{"compound": "thermal ALD of NiAl on Al/Ni-terminated NiAl(110) from Ni(EtCp)2, then AlH3(N(CH3)3)", "system": "doses: 10 Pa for 2 s then 100 Pa for 10 s, with 5 s purges", "method": "a mean-field microkinetic model on RPBE//rev-vdW-DF2 (worse than guessing on published processes)", "remark": "this model missed its lab check; growth from the precursor alone may be false; the model has no sink for the precursor's carbon, so any that stays limits growth; the cycles deposit an excess of the co-reactant's metal; the co-reactant alone keeps depositing its own metal", "net per-cycle Al growth at 400 °C [atoms/nm²]": 1.1e+07, "net per-cycle Ni growth at 400 °C [atoms/nm²]": 0.00}
{"compound": "thermal ALD of RuAl on Al-terminated RuAl(100) from Ru(tmm)(CO)3, then Al(N(CH3)2)3, then H2", "system": "doses: 10 Pa for 2 s then 100 Pa for 10 s then 100 Pa for 10 s, with 5 s purges, tmm: trimethylenemethane", "method": "a mean-field microkinetic model on r²SCAN+rVV10//rev-vdW-DF2 (worse than guessing on published processes)", "remark": "this model missed its lab check; growth from the precursor alone may be false; the model has no sink for the precursor's carbon, so any that stays limits growth; no growth of RuAl, with solid C favoured; that may be false, as this functional puts deposition too far uphill; not yet steady", "net per-cycle Al growth at 300 °C [atoms/nm²]": 0.00, "net per-cycle Ru growth at 300 °C [atoms/nm²]": 0.011}
{"compound": "thermally activated (plasma-free) ALD of IrAl on IrAl(110) exposing both Al and Ir, half-cycles in the order IrF6, Al(CH3)3", "system": "doses: 10 Pa for 2 s then 100 Pa for 10 s, with 5 s purges", "method": "a mean-field microkinetic model on RPBE//rev-vdW-DF2 (worse than guessing on published processes)", "remark": "this model missed its lab check; saturation is unsure, as dense layers rebuild the surface; no growth of IrAl, with solid C favoured; that may be false, as this functional puts deposition too far uphill", "net per-cycle Al growth at 400 °C [atoms/nm²]": 0.00, "net per-cycle Ir growth at 400 °C [atoms/nm²]": 0.00}
{"compound": "thermally activated (plasma-free) ALD of CoAl on CoAl(110) exposing both Al and Co, half-cycles in the order CoH(PF3)4, AlH(CH3)2", "system": "doses: 10 Pa for 2 s then 100 Pa for 10 s, with 5 s purges", "method": "a mean-field microkinetic model on r²SCAN+rVV10//rev-vdW-DF2 (worse than guessing on published processes)", "remark": "this model missed its lab check; growth from the precursor alone may be false; the slab's lower magnetic state isn't used; no growth of CoAl, with solid C favoured; that may be false, as this functional puts deposition too far uphill; the co-reactant alone keeps depositing its own metal; not yet steady", "net per-cycle Al growth at 200 °C [atoms/nm²]": 0.29, "net per-cycle Co growth at 200 °C [atoms/nm²]": 0.00}